titanium zinc boride Ti3ZnB4 [Pmmm, No. 47] | PET-OMAD-S (machine-learned potential) | bulk elastic modulus 186 GPa
ScFePt2 intermetallic [C2/m, No. 12] | LDA | DOS near E_F (about ±0.4 eV) 0.912 states/eV per atom | spin polarization near the Fermi level -77.97 % | maximum local spin moment 2.587 Bohr magnetons
Ge1 In1 Na1 O4 [I-4, No. 82] | AFQMC | cohesive energy 4.474 eV per atom
Al1 B1 N1 Sb1 [Pmm2, No. 25] | HSE | DOS near E_F (about ±0.2 eV) 0.195 states/eV per atom | mean magnitude of the group velocity on the Fermi surface 8.598 10⁵ m/s
yttrium hafnium nitride Y2HfN [Immm, No. 71] | WC (remark: doubtful: it includes the strain energy of another functional's geometry) | E_form -1.01 eV per atom
barium manganese phosphide BaMn2P2 [P-3m1, No. 164] | HSE (remark: doubtful: it relaxed to a cell whose proportions differ from the given one's by over 8%; without LO-TO splitting) | maximum zone-center phonon frequency (no LO-TO splitting) 279 cm-1
LuCoPO [P4/nmm], -1.5% biaxial strain in the (001) plane | r²SCAN | softest optical mode frequency at q = 0 (negative if unstable) 69.39 cm-1
HfMo3N4 [Pm-3m] | r²SCAN | theoretical density 10.34 g/cc | nearest-neighbor distance averaged over all atoms 2.189 Å | cell parameter a 4.378 Å | average distance from the Mo site to its 6 nearest neighbors 2.189 Å
Pt3Cu2 intermetallic [R-3m, No. 166], at 8 GPa | r²SCAN (remark: without LO-TO splitting) | maximum zone-center phonon frequency (no LO-TO splitting) 261 cm-1
ordered PbS0.4Se0.4Te0.2 [R3m, No. 160], -2% uniaxial strain along [0001] | HSE | volume 29.0 Å³/atom
Ir4PdAuZn6 intermetallic [I4/mmm, No. 139] | optB88-vdW | DOS near E_F (about ±0.4 eV) 0.461 states/eV per atom
Cd1 Hg1 Mg2 Te6 Zn2 [P2, No. 3], -1.2% biaxial strain in the (001) plane | r²SCAN (remark: without LO-TO splitting) | maximum zone-center phonon frequency (no LO-TO splitting) 271 cm-1